DFT results

| formula | symmetry | system | method | remark | electron affinity χ [eV] |
|---|---|---|---|---|---|
| CmCl$_{3}$ | P6$_{3}$/m | (10$\bar{1}$0) face, 12.7 Å film | HSE06 hybrid DFT | - | 3.15 |
| CsBr$_{3}$ | R$\bar{3}$m | (11$\bar{2}$0) face, 12.8 Å film | DFT-LDA | - | 4.65 |
| LaPtSbO$_{6}$ | P312 | (11$\bar{2}$0) face, 10.5 Å film | HSE06 hybrid DFT | - | 4.55 |
| ScPS$_{4}$ | - | neutral sulfur vacancy (site 4 of 4) in a sheet, 36-atom cell | HSE06 hybrid DFT | doubtful | 4.19 |